Calculated properties

crystal, system, method, remark, result
surface reaction CH₂C(O)CHCCHC* + O* ⟶ CHC(O)CHCCHC* + OH* on the Ru(0001) slab, -, rev-vdW-DF2, -, "d(C–H) at the transition state for the bond being cleaved 1.57 angstrom; dTS(H-O), forming bond 1.26 angstrom; ν_imag of the transition state (magnitude, slab frozen) 1570 cm⁻¹; net Bader charge of the adsorbate at the transition state -2.12 e; ZPE difference between transition state and initial state -0.18 eV"
the reaction HCOOH* → COOH* + H* on Mo(110) precovered with 10.7 F per nm², 1.12 nm² cell, rev-vdW-DF2, "the layer has a lower arrangement that the search missed; the barrier may be too high, as the path starts above the reactants' lowest state; the layer rearranges into a higher form than its reference, and a lower one may exist", "d(C–H) at the transition state for the bond being cleaved 1.38 angstrom; ν_imag of the transition state (magnitude, slab frozen) 241 cm⁻¹; net Bader charge of the adsorbate at the transition state -0.74 e; ZPE difference between transition state and initial state -0.11 eV"
CH₂C(O)CHC(CH₂)O* → CH₂C(O)CHC(CH)O* + H* on Rh(111) already carrying 6.0 × 10¹⁴ CO/cm², A = 1.01 nm², rev-vdW-DF2, -, "d(C–H) at the transition state for the bond being cleaved 1.73 angstrom; ν_imag of the transition state (magnitude, slab frozen) 631 cm⁻¹; net Bader charge of the adsorbate at the transition state -0.64 e; ZPE difference between transition state and initial state -0.16 eV"
decomposition step of surface-bound cyclic C(O)CH₂CHCHCHCH₂CH₂CH to cyclic C(O)CH₂CHCHCHCHCH₂CH plus adsorbed H on Cu(111), -, rev-vdW-DF2, -, "d(C–H) at the transition state for the bond being cleaved 1.62 angstrom; ν_imag of the transition state (magnitude, slab frozen) 911 cm⁻¹; net Bader charge of the adsorbate at the transition state -0.83 e; ZPE difference between transition state and initial state -0.18 eV"
surface reaction CCH₂CH₂C* + O* ⟶ CCH₂CHC* + OH* on the Ir(211) slab, -, rev-vdW-DF2, -, "d(C–H) at the transition state for the bond being cleaved 1.50 angstrom; dTS(H-O), forming bond 1.17 angstrom; ν_imag of the transition state (magnitude, slab frozen) 1338 cm⁻¹; net Bader charge of the adsorbate at the transition state -1.02 e; ZPE difference between transition state and initial state -0.17 eV"